NiPdIn₄ (space group P4/mmm)
functional: PBEsol+DMFT
calculated Eg: 0.00 eV

Li₂TiF₆ (lithium hexafluorotitanate) (space group P3̄1m), +2.25% shear strain between [0001] and [1-100]
functional: HSE06
calculated Eg: 6.87 eV